Simulation summary

With r2SCAN, we obtain for an O atom (bonded to 2 In and 1 Ga; 3.23 Å from the defect) at interstitial H (charge -1; as a hydroxyl; nearest metals In at 2.5 Å, Zn at 2.6 Å, In at 2.7 Å, In at 2.7 Å and In at 3.0 Å) in amorphous oxide with a metal composition of In:Ga:Zn = 4:1:1 (remark: not checked against measurements; a learned potential made the glass; it may ionize in a larger cell; metals trap two of the electrons, and in HSE06 such forms are almost never as stable as charge +1; without the cell's charged background, about 0.2 eV higher per unit of positive charge; with the core hole its sign may differ) an initial-state O 1s binding-energy shift (relative to its element's mean in the defect-free film) of -0.02 eV and an initial-state O 1s binding-energy shift (relative to the same atom without the defect) of -0.12 eV.
With HSE06, we obtain for a Si vacancy near the interface of pseudomorphic Si0.75Ge0.25 on Si(001) (3.4 Å into the Si0.75Ge0.25 from interface 1, at a site bonded to 4 Si) (remark: one site in one model; this method missed its lab check) an isotropic Si-29 hyperfine coupling of the atom with the most spin (charge state -1) of -471.0 MHz.
Calculations on wurtzite Al0.67Sc0.33N with In on 8.33% of the cation sites (stress-free, one quasi-random Al28Sc16In4N48 cell) with r2SCAN yield a longitudinal sound speed along c at open circuit of 8.28 km/s.
Calculations on the gas-phase dissociative electron attachment e⁻ + HNO3 → NO2⁻ + OH (parent molecule: nitric acid) with r2SCAN-D4//ωB97X-D3(BJ) (remark: not checked against measurements) yield a thermochemical threshold energy at 0 K of 0.10 eV.
Calculations on dissociative ionization of gaseous BBr2(SH) by electron impact to give BBr2 + SH⁺ + 2 e⁻ with ωB97M-V//ωB97X-D3(BJ) (remark: not checked against measurements) yield a thermochemical threshold energy at 0 K of 14.91 eV.
Calculations on one Xe atom in amorphous hydrogenated carbon (a-C:H) containing 36 at.% hydrogen (C96H54 model) (most stable site in a single supercell, center 2.62 Å from the nearest unperturbed host atom, shortest guest–host distance d(Xe–H) = 2.72 Å) with PBE0-D3(BJ) on r2SCAN+rVV10 geometries (remark: not checked against measurements; the glass is a bond-switching model) yield a solution energy (from the free gas, negative if bound) of -0.25 eV.
With r2SCAN, we obtain for wurtzite GaN containing 50 at.% erbium relative to total cations (zero external stress, single Ga24Er24N48 SQS cell, lowest-lying free (unconstrained) switching path found, 48-f.u. cell) (remark: not checked against measurements; the saddle is unconfirmed) a switching barrier of 47.1 meV per formula unit.
With r2SCAN, we obtain for lanthanum on a platinum site at a coherent twin boundary (CTB) on (111) in cubic platinum (Fm-3m, No. 225) a Bader charge of La (on the site nearest the fault plane) of 1.49 e, a distance from La to its nearest atom (on the site nearest the fault plane) of 2.867 Å, a Bader charge of La (far from the fault) of 1.48 e, a distance from La to its nearest atom (far from the fault) of 2.847 Å and a relaxation volume (far from the fault) of 13.2 Å³.
Calculations on a Ga atom (bonded to 4 O; 3.95 Å from the defect) at an O vacancy holding two H (charge +2; as one H on metal and a hydroxyl; the missing O was bonded to 1 In and 3 Zn; nearest metals Zn at 1.7 Å, Zn at 2.2 Å, Zn at 2.2 Å, In at 2.5 Å and Zn at 3.0 Å) in amorphous oxide with a metal composition of In:Ga:Zn = 2:1:3 with HSE06 on r2SCAN geometries (remark: such values missed their lab check; a learned potential made the glass) yield a quadrupole coupling C_Q of ⁷¹Ga of 20.9 MHz.
With ωB97M(2)//PBE0-D3(BJ), we obtain for the gas-phase reaction HfCl4 + H2O → HfCl3(OH) + HCl (remark: not checked against measurements; the barrier from the reactants' complex may be much higher) an activation enthalpy at 298 K (one step, from separated reactants) of 14.7 kJ/mol.
With HSE06-D3(BJ)//r2SCAN+rVV10 with a ωB97M-V cluster correction, we obtain for the reaction CH3* + H* → CH4(g) (recombinative desorption) at two neighbouring atoms of a step's edge (Si-CH3 and Si-H) on Si(001)-(2×1):H surface with SB steps of the nonrebonded type, bare only at the reaction site (lateral cell area of 4.73 nm²) (remark: r2SCAN+rVV10 missed its lab check on barriers; a spin crossing wasn't calculated; a state with two lone dangling bonds may have a lower, spin-polarized form) an activation barrier of 3.25 eV.
With LAK on r2SCAN geometries, we obtain for the 24 In atoms in a-InGaZnO4 (low density, 5.53 g/cc) (non-defective cell, melt-quench realization 6) (remark: such values missed their lab check, which had only other elements; a learned potential made the glass) a mean size of the quadrupole coupling C_Q of ¹¹⁵In (over all) of 195 MHz, a mean size of the quadrupole coupling C_Q of ¹¹⁵In (over the 3 bonded to 4 O) of 165 MHz, a mean size of the quadrupole coupling C_Q of ¹¹⁵In (over the 11 bonded to 5 O) of 206 MHz and a mean size of the quadrupole coupling C_Q of ¹¹⁵In (over the 10 bonded to 6 O) of 191 MHz.
With BEEF-vdW on rev-vdW-DF2 geometries, we obtain for an ordered monolayer of the carboxylic acid C11H5F17O2 (R-COOH → RCOO* + H*, R = 1H,1H,2H,2H-perfluorodecyl, H* on a surface anion) on bare monoclinic WO3(001) (3.69 molecules per nm², 2 per cell) (remark: not checked against measurements; protons moved, so the layer isn't quite the equation's product) a reaction energy per molecule (from the uncoated surface and the gas, negative if favourable) of -1.76 eV.
With ωB97M-V/SMD//B3LYP-D4, we obtain for the third transition state in the aqueous cleavage of the Si-N bond of Si(OH)3-NHSiH3 (a cluster model of silicon nitride) by F⁻ (1 further explicit water, etchant at 1 mol/L, associative path; at this point: Si-N breaks and H transfer) a Si-N Wiberg bond order (bond to the leaving group) of 0.36, an intrinsic atomic orbital charge on the central Si of 1.88 e and an intrinsic atomic orbital charge on the leaving N of -0.97 e.
With RPBE//rev-vdW-DF2, we obtain for CH2C(O)CHC(CH2)O(a) → CH2C(O)CHC(CH)O(a) + H(a) on the Mo(321) facet (remark: not checked against measurements) a reaction energy (each species adsorbed separately) of -0.54 eV.
Calculations on O_N in cubic boron nitride (charge +1, atom: B with 3 N at 1.53 Å and 1 O at 1.65 Å, 1.6 Å from the defect) with HSE06 ΔSCF on r2SCAN geometries (remark: such values missed their lab check, which had only other elements) yield a core-level B 1s binding-energy shift (relative to the perfect crystal) of 1.71 eV.
Calculations on a freestanding 1.12 nm (100) film of orthorhombic platinum silicide (Pnma, No. 62) (slab of 16 atomic planes cleaved to leave Si 0.96 Å above the underlying Pt plane on each face, conduction along [010] at 300 K) with r2SCAN (remark: not checked against measurements) yield a ballistic conductance per width (Fermi level shifted by -0.2 eV) of 6.45 G₀/nm, a ballistic conductance per width (Fermi level shifted by -0.1 eV) of 6.24 G₀/nm, a ballistic conductance per width (Fermi level shifted by +0.1 eV) of 6.06 G₀/nm and a ballistic conductance per width (Fermi level shifted by +0.2 eV) of 5.79 G₀/nm.
Calculations on N_O in monoclinic HZO (Pc, No. 7) (polar orthorhombic phase, Hf and Zr in alternate (001) planes, charge +2, spin 1/2, on the O site with 2 Hf and 1 Zr at a mean 2.11 Å, about C1 symmetry, nucleus: Zr with 6 O at 2.05 to 2.23 Å and 1 N at 2.22 Å, 2.22 Å from the atom with the most spin) with HSE06 (remark: the isotropic part is numerically unsure by about 3 MHz; the isotropic part lacks core polarization) yield a principal ⁹¹Zr hyperfine value (smallest in size) of 6.26 MHz, a principal ⁹¹Zr hyperfine value (middle in size) of 6.78 MHz and a principal ⁹¹Zr hyperfine value (largest in size) of 6.99 MHz.
With LAK on r2SCAN geometries, we obtain for an In atom (bonded to 6 O at 2.09 to 2.37 Å) in amorphous oxide with a metal composition of In:Ga:Zn = 5:1:3 (non-defective cell, melt-quench realization 4) (remark: such values missed their lab check, which had only other elements; a learned potential made the glass) a quadrupole coupling C_Q of ¹¹⁵In of 231 MHz.
With B2GP-PLYP-D3(BJ)//ωB97X-D3(BJ), we obtain for the gas-phase electron-impact dissociative ionization Ga(OAc)3 + e⁻ → OAc⁺ (rearranged) + Ga(OAc)2 + 2e⁻ (remark: not checked against measurements) a thermochemical threshold energy at 0 K of 12.26 eV.
With r2SCAN+rVV10, we obtain for the reaction HfBr* + 3 F* → HfF3Br(g) at the added Hf atom (originally bonded to 6 F) on HfF4(100) with one added HfF4 unit (1.52 nm² cell) (remark: not checked against measurements) a desorption energy of the etch product of 2.03 eV.
Calculations on H at the coincidence interface of Cu(111) with Ta-terminated rock-salt TaN(111) (one solute atom per 0.72 nm², matched at 13:9 surface cells, rotated by 13.9°, TaN strained by -2.3% and -2.3%) with RPBE (remark: not checked against measurements; an idealized interface, with no sites tried inside the TaN; the partner has distorted) yield a segregation energy from an interstitial site in bulk Cu (negative if bound) (most stable site) of -0.61 eV.
With r2SCAN on r2SCAN+rVV10 geometries, we obtain for an O atom (bonded to C, and to Zn of the surface) of intact adsorbed acetic acid on hydroxylated wz-ZnO(0001) (5.6 μ-OH nm⁻²) (θ = 0.92 nm⁻²) (remark: the slab has an unscreened polarization field; at best metastable, as a reacted form is lower; a bond of the surface opens) a Bader charge of O (ground state) of -1.28 e, a Bader charge of O (with the core hole, counting its charge) of -0.74 e and an adsorbate's gain of Bader electrons with the core hole (which overstates the charge transfer) of 0.32.
With HSE06+rVV10 on r2SCAN+rVV10 geometries, we obtain for one indium atom on an unsupported 1H-MoTe2 monolayer with a pair of tellurium vacancies stacked directly above one another in the two faces (remark: the same calculation in r2SCAN+rVV10 missed its lab check; the top is a crossing of two electronic states) an energy relative to the free atom (at the transition state for passing through) of -2.28 eV and an energy relative to an adatom on the pristine sheet (at the transition state for passing through) of -0.83 eV.